Calculated properties

At the hybrid DFT (HSE06) level, cubic YRb3F6 [Fm-3m, No. 225] shows a calculated bandgap of 7.91 eV.
At the DFT (PBEsol) level, LaY4Co4 [Immm] shows an E_form of -0.13 eV atom⁻¹.